Computed values

Task: estimate the r2SCAN result for a substitutional nickel impurity at the silicon site (Ni_Si) in chalcopyrite magnesium silicon phosphide (1 out of 16).
Answer: a 5.735 Å, length of lattice vector c 10.12 Å, doped-site bond distance d_avg, averaged over the 4 nearest neighbours 2.210 Å and lattice volume change on a per-atom basis -0.323 %

Q: What does r2SCAN give for FeMn2Sr3O9 (space group No. 156)?
A: The a is 5.387 Å and the length of lattice vector c is 6.590 Å.

Task: estimate the r2SCAN result for a substitutional barium impurity at the potassium site (Ba_K) (8-fold site) in K2As3 (space group No. 69) (1 out of 12).
Answer: a 8.834 Å, unit-cell edge length b 9.706 Å, length of lattice vector c 14.79 Å, doped-site bond distance d_avg, averaged over the 8 nearest neighbours 3.465 Å and lattice volume change on a per-atom basis -0.678 %

Q: What does r2SCAN give for NbW2TiO8 (space group No. 65)?
A: The a is 6.737 Å, the unit-cell edge length b is 6.895 Å, the length of lattice vector c is 5.746 Å, the crystal density is 7.920 g/cm3, the average nearest-neighbor distance ⟨dNN⟩ is 1.980 Å and the shortest interatomic distance d_min is 1.916 Å.